Task: estimate the DFT-r2SCAN result for Y2ScAl2In3N8 (Cmm2) (remark: doubtful: the cell and its end members may not have kept one structure).
Answer: energy relative to the composition-weighted average of Y₂Sc₃In₃N₈ and Y₂Al₃In₃N₈ in their Cmm2 forms 144.7 meV per atom